BEEF-vdW, on RPBE's structures run on TaNi2Pd in P21/m, (001) surface, slab: large finished: BEEF-vdW carbon adsorption energy E_ads = 3.10 eV, BEEF-vdW oxygen adsorption energy E_ads = -0.97 eV, BEEF-vdW adsorption energy difference (C minus O) = 4.07 eV
r2SCAN meta-GGA run on LaTiClF6 in Pnma finished: formation energy from the elements = -3.80 eV atom⁻¹